Simulation summary

Formula	Symmetry	System	Functional	Remark	Step dipole per period along the edge (positive values lower the work function) [D]
Ir	Fm-3m	step along [1-12] on the (110) surface, unreconstructed, one layer high, from the vicinal (13 11 -1) surface with terraces 13.3 Å wide	DFT (PBEsol)	rough, as it depends on the slab's thickness; such dipoles came out smaller than the few measured ones	-0.008
cobalt	Fm-3m	open ledge with line direction [11-2] on the (111)-oriented surface, vicinal model: unreconstructed (132), single-height steps, terrace width = 4.9 Å	LDA on rescaled PBEsol geometries	such dipoles came out smaller than the few measured ones	0.372
titanium nitride	Fm-3m	[11-2]-oriented open step on the titanium-terminated (111) face, unreconstructed, step height one layer, (7 11 9) vicinal with 13.4 Å terraces, most stable edge termination (PBEsol, chemical potentials midway between pure-element limits), minimum-coordination atom Ti with 3 neighbours, 1 extra N atom per period beyond the crystal and its terraces	RPBE on rescaled PBEsol geometries	such dipoles came out smaller than the few measured ones	0.895